{"compound": "cadmium chloride hydroxide", "space_group": "R3m, #160", "system": "(112̄0) slab, against: Si", "method": "r2SCAN+rVV10", "semilocal ionisation energy [eV]": 7.33, "semilocal electron affinity [eV]": 4.26}
{"compound": "BiO(IO3)", "space_group": "Pca21", "system": "(010) surface, atoms: as cut", "method": "r2SCAN+rVV10", "semilocal ionisation energy [eV]": 6.64, "semilocal electron affinity [eV]": 3.82}